CaB2C6 in Fmm2, orthorhombic was studied in a search for surface states (r2SCAN) (remark: may differ on a face or cut of like energy), where its computed total extent of surface states into the band gap equals 0.75 eV.
Within r²SCAN, Sr3Ge2O7 in I4/mmm is found to have a K0 of 152 GPa.
The (010) surface plane of YAuTe2 in Cm, monoclinic was studied in r²SCAN, where its ionization potential equals 4.89 eV.
Within derived from HSE06, and from the study of self-trapping (r2SCAN+rVV10, with the carrier's self-interaction removed), with any spin-orbit correction, MgCd3(CO3)4 in R-3, rhombohedral is found to have a computed Eg (incl. any SOC shift) − STH level depth of 3.73 eV.
Within r2SCAN+rVV10, BiI3-type vanadium(III) bromide is found to have a K0 of 19 GPa.
Within r²SCAN, Mo7Cr in R-3m, rhombohedral is found to have an average volume per atom of 15.3 A^3/atom.
Cu2GeTe2S in Cc was studied in r²SCAN, where its volumetric mass density equals 5.66 g/cm3, its formation energy ΔEcp relative to the most competing phases equals 69 meV per atom, its cohesive energy equals 3.35 eV per atom and its DOS at EF equals 0.10 per eV per atom.
Ag3CdF6 in P21/c was studied in r2SCAN+rVV10, where its modulus of rigidity (G) equals 11 GPa and its modulus of elasticity in tension equals 31 GPa.